Computed values

Na₃FeSiCO₇ in P2₁/m by DFT (r2SCAN) (remark: not the ground state) -> average distance d_avg from Fe to the 6 nearest atoms 2.067 Å